compound, case, theory, remark, result
amorphous SiO2 with 4.1 OH per nm², "bis(1-dimethylamino-2-propoxo)copper adsorbed on a full inhibitor layer of (dimethylamino)trimethylsilane (bound by SiMe3(NMe2) + H* → SiC3H9* + C2H7N; 2.8 per nm²), less one molecule per cell,, 1.45 nm² cell", r²SCAN+rVV10, one patch of a glass that a learned potential made; the slab has a lower form, shortest distance from the molecule's O to the surface's H 1.41 Å; height of the precursor's Cu above the undisturbed layer's top heavy atom 1.0 Å; net Bader charge of the adsorbed molecule 0.10 e
amorphous Si3N4 with 4.3 NH2 and 4.3 NH per 100 Å² of surface, "bis(1-dimethylamino-2-propoxo)copper adsorbed, A = 2.33 nm² per cell", r²SCAN+rVV10, one patch of a glass that a learned potential made; the slab has a lower form, shortest distance from the molecule's O to the surface's H 1.89 Å; net Bader charge of the adsorbed molecule 0.00 e
a-InGaZnO4 (6.9 OH/nm²), "tricarbonyl(2,3-dimethylbutadiene)ruthenium adsorbed, A = 1.16 nm² per cell", r²SCAN+rVV10, one patch of a glass that a learned potential made; the slab has a lower form, shortest distance from the molecule's O to the surface's H 2.09 Å; net Bader charge of the adsorbed molecule 0.01 e
a-HfO2 (6.7 OH/nm²), "(cyclopentadienyl)trimethoxohafnium adsorbed on a full inhibitor layer of (dimethylamino)trimethylsilane (bound by SiMe3(NMe2) + H* → SiC3H9* + C2H7N; 2.5 per nm²), less one molecule per cell,, A = 1.19 nm² per cell", r²SCAN+rVV10, one patch of a glass that a learned potential made, shortest distance from the molecule's O to the surface's H 1.58 Å; shortest distance from the molecule's Hf to the surface's O 2.40 Å; shortest distance from the molecule's O to the surface's Hf 2.35 Å; height of the precursor's Hf above the undisturbed layer's top heavy atom -2.6 Å; net Bader charge of the adsorbed molecule 0.04 e